{"compound": "CoCeGe3", "space_group": "I4mm", "system": "(100) face, 6.4 Å thick film", "method": "PBEsol", "density of states within about 0.2 eV of the Fermi energy [states/eV per atom]": 1.782, "degree of spin polarisation around E_F [%]": 59.23, "largest local magnetic moment (spin contribution) [μ_B]": 0.607}